{"compound": "tetragonal Hf3 Ti2 W1", "space_group": "P4/mmm", "method": "r2SCAN meta-GGA", "ΔE_f [eV/atom]": 0.16}
{"compound": "orthorhombic Ca1 Pb2 Te3", "space_group": "Immm", "system": "in the unit cell of CaSn2Te3", "method": "HSE06 hybrid DFT", "theoretical energy band gap [eV]": 1.58}
{"compound": "orthorhombic C2H2N2S", "space_group": "Pnma", "system": "at 4 GPa", "method": "HSE06+D3(BJ)", "theoretical energy band gap [eV]": 3.05}
{"compound": "tetragonal Ba1 Ca1 Pb1", "space_group": "P4/nmm", "method": "WC", "theoretical E_g^dir [eV]": 0.182}
{"compound": "Ba2CuSi2O7", "space_group": "P-421m", "system": "at 2 GPa", "method": "GGA-PBEsol", "total magnetic moment per atom [μB/atom]": 0.08}
{"compound": "tetragonal Be1 Pb4 S4 Te1", "space_group": "I4/m", "method": "MACE-MPA-0 (machine-learned potential)", "B_0 [GPa]": 32}
{"compound": "trigonal Pd1 Pt2 Si3 Ti3", "space_group": "P3m1", "method": "MACE-MPA-0 (machine-learned potential)", "frequency of the lowest Γ-point optical mode (negative values denote imaginary frequencies) [cm-1]": 44.54}
{"compound": "tetragonal Cr3 Mn4", "space_group": "I4/mmm", "method": "GGA-PBEsol", "N(E) within ~0.2 eV of E_F [states/eV per atom]": 1.330}